Task: estimate the r2SCAN meta-GGA result for Hf6MnAs2 (hafnium manganese arsenide) (space group P-62m, hexagonal).
Answer: density of states within about 0.4 eV of the Fermi level 0.618 states/eV per atom, spin polarisation near the Fermi level -0.39 % and largest spin moment on one atom 2.548 μB